First-principles data

At the r2SCAN level, Sr4Ag2O in I4/mmm shows a d$_{NN}$(Sr–O) of 2.50 Å and a d$_{NN}$(Sr–Ag) of 3.22 Å.

According to r2SCAN+rVV10, AgPbOBr in P4/nmm, no. 129 has a d$_{NN}$(Pb–O) of 2.30 Å and a d$_{NN}$(Ag–Br) of 2.79 Å.

According to r2SCAN, Fe$_{2}$PtGe in P4/mmm, no. 123 has a shortest Fe–Fe bond length of 2.61 Å and a d$_{NN}$(Pt–Ge) of 2.61 Å.

At the r2SCAN level, CaAu$_{4}$In in Cmcm, no. 63 shows a d$_{NN}$(Au–In) of 2.75 Å, a shortest Au–Au bond length of 2.77 Å and a d$_{NN}$(Ca–Au) of 2.98 Å.

According to r2SCAN+U, Li$_{2}$AcNpF$_{8}$ in I$\bar{4}$, no. 82 has a d$_{NN}$(Li–F) of 1.89 Å, a d$_{NN}$(Np–F) of 2.39 Å and a d$_{NN}$(Ac–F) of 2.48 Å.

At the r2SCAN level, Cu2InSe2S in Cc shows a d$_{NN}$(Cu–S) of 2.26 Å, a d$_{NN}$(Cu–Se) of 2.39 Å and a d$_{NN}$(In–S) of 2.48 Å.

According to r2SCAN, Ca$_{2}$In$_{9}$Sn in P4/mmm, no. 123 has a shortest In–In bond length of 3.29 Å, a d$_{NN}$(In–Sn) of 3.32 Å and a d$_{NN}$(Ca–In) of 3.33 Å.

At the r2SCAN level, AgInAs2O7 in C2/c shows a d$_{NN}$(As–O) of 1.66 Å, a d$_{NN}$(In–O) of 2.13 Å and a d$_{NN}$(Ag–O) of 2.36 Å.

According to r2SCAN, Rb$_{2}$BaP$_{2}$O$_{7}$ in R32, no. 155 has a d$_{NN}$(P–O) of 1.52 Å, a d$_{NN}$(Ba–O) of 2.66 Å and a d$_{NN}$(Rb–O) of 2.94 Å.

According to r2SCAN, BaLaAu2 in P4/mmm has a d$_{NN}$(La–Au) of 3.18 Å and a d$_{NN}$(Ba–Au) of 3.58 Å.

According to r2SCAN, Sr$_{2}$MnZn$_{2}$As$_{2}$O$_{2}$ in I4/mmm, no. 139 has a d$_{NN}$(Mn–O) of 2.07 Å, a d$_{NN}$(Zn–As) of 2.56 Å and a d$_{NN}$(Sr–O) of 2.63 Å.

According to r2SCAN, PtIn$_{4}$ in I4/mmm, no. 139 has a d$_{NN}$(Pt–In) of 2.76 Å.

According to r2SCAN, TaFeCoPt in Pmmm, no. 47 has a d$_{NN}$(Fe–Pt) of 2.64 Å and a d$_{NN}$(Ta–Co) of 2.64 Å.

According to r2SCAN+rVV10, RbMo2O2F9 in P2/c, monoclinic has a d$_{NN}$(Mo–O) of 1.66 Å, a d$_{NN}$(Mo–F) of 1.86 Å and a d$_{NN}$(Rb–F) of 2.86 Å.

At the r2SCAN level, VMoPd in P4/nmm, no. 129 shows a d$_{NN}$(V–Pd) of 2.58 Å and a d$_{NN}$(V–Mo) of 2.68 Å.

According to r2SCAN, Sr2Rh4Sn3Bi in P-4m2 has a d$_{NN}$(Rh–Sn) of 2.62 Å, a d$_{NN}$(Rh–Bi) of 2.70 Å and a d$_{NN}$(Sr–Rh) of 3.47 Å.